Calculated properties

We ran PBEsol on Co_Si× in orthorhombic TaCoSi [Pnma] (24-atom supercell, referenced to the pure elements) and found that its defect formation energy is 2.33 eV.